In the lab, NbSi2 (P6422) shows a = 4.785, c = 6.576 Å (CrSi2 type (C40), X-ray diffraction) and a density of 5.69 g/cm³. At the DFT (PBEsol) level, C40 NbSi2 shows a unit-cell parameter a of 4.769 Å, a cell parameter along the c axis of 6.567 Å, a density ρ of 5.743 g/cm3, an average nearest-neighbor distance of 2.571 Å, a d_min(Nb–first shell) of 2.602 Å and a distance from Nb to its farthest first-shell neighbor of 2.812 Å.

At the DFT (PBE) level, As6LaMn2Pt2 (#15) shows a max. atomic spin moment m_s of 2.760 μB.

At the DFT (PBEsol) level, CGa6Zr2 (#225) (lattice fixed to that of Ti2Ga6C) (remark: doubtful) shows an average nearest-neighbor distance of 2.287 Å.

According to DFT (PBE), PbCdSSe (Pmm2) has a density ρ of 6.519 g/cm3, an average nearest-neighbor distance of 2.742 Å, a unit-cell parameter a of 4.320 Å, a b lattice parameter of 5.746 Å, a cell parameter along the c axis of 4.419 Å and a ⟨d⟩ from the Cd site to its 2 NNs of 2.567 Å.

At the GFN1-xTB (tight binding) level, As3Ga7P4 (#160) (remark: without LO-TO splitting) shows a top zone-centre optical mode of 336 cm⁻¹.

At the DFT (PBEsol) level, high quartz (O2Si) (-1.5% isotropic strain within the (10-10) plane) shows an elastic strain energy of 4.325 meV atom⁻¹ and an average of the two in-plane principal stresses (tension taken as positive) of -3.113 GPa.

At the DFT (PBEsol) level, beta-brass (CuZn) shows an average DOS within approximately ±0.2 eV of the Fermi level of 0.244 states/eV per atom and a Fermi-surface average of v_F of 12.93 10⁵ m/s.

According to PET-MAD-S 1.6+D3(BJ) (machine-learned potential), ordered HgSe0.25Te0.75 (#160) has an atomic volume of 33.4 A^3/atom.

At the PET-OMAD-S (machine-learned potential) level, MgO2Sn (#11) (-1.5% isotropic strain within the (001) plane) shows an atomic volume of 15.7 A^3/atom.

According to r2SCAN meta-GGA, AgNa3S2 (#72) (+1% isotropic strain within the (001) plane) (remark: doubtful) has a m_h* (harmonic average over directions) of 1.277 mₑ.

At the PET-OMAD-S (machine-learned potential) level, Cu2Li2SeTe (#99) shows a formation energy per atom of -0.58 eV atom⁻¹.

At the DFT (PBE) level, AgO2 (#227) shows a formation energy per atom of 0.43 eV atom⁻¹.

According to DFT (PBEsol), a sheet of MoS2 (on the lattice of MoSe2) has an average nearest-neighbor distance of 2.422 Å, a thickness d from the bottommost to the topmost atom of 3.036 Å and a ⟨d⟩ from the S site to its 3 NNs of 2.422 Å.

At the DFT-LDA level, AlAsGaP (#25) shows an atomic volume of 21.3 A^3/atom.

At the HSE06 hybrid DFT level, S2SeSn4Te (#6) (external pressure of 6 GPa) shows a calculated E_g of 0.36 eV.

According to SevenNet-l3i5 (machine-learned potential), Co2NiSi6 (Immm) has an atomic volume of 12.9 A^3/atom.